DFT results

When WO3 (Pm-3m) (+1% biaxial strain in the (001) plane, other dimensions held) is calculated with GGA-PBEsol, the strain energy per atom is 5.561 meV atom⁻¹ and the direction-averaged in-plane stress σ_ip (positive for tension) is 6.503 GPa.